## ordered ZnTe₀.₂₅Se₀.₅S₀.₂₅ (I4̄2m, tetragonal)
DFT (r2SCAN) results
electron effective mass m_n* (density of states): 0.14 m0
conduction-band effective DOS at 300 K: 1.3e+18 cm^-3
energy difference between the first and second conduction bands: 1.23 eV
effective mass of a hole (m*_h): 0.68 m0
effective hole mass for density of states calculations: 0.82 m0
effective valence band density of states (300 K): 1.9e+19 cm^-3

## Au3 Cu4 (Immm, orthorhombic)
DFT (r2SCAN) results
plasma frequency: 7.55 eV
rms Fermi velocity ⟨v_F²⟩^(1/2): 10.5 ×10⁵ m/s
product of electrical resistivity ρ and carrier mean free path λ: 9.62 ×10⁻¹⁶ Ω m²
minimum unscreened plasma frequency: 7.02 eV
Drude plasma energy (maximum over directions): 8.01 eV
resistivity–mean free path product along the best axis: 8.66 ×10⁻¹⁶ Ω m²